Computed values

According to r²SCAN with the RPA's correction, a neutral missing silver atom (v_Ag) in ordered AgIn₀.₅Ga₀.₅S₂ (I-4) has a V_Ag formation energy (RPA-corrected) of 1.37 eV.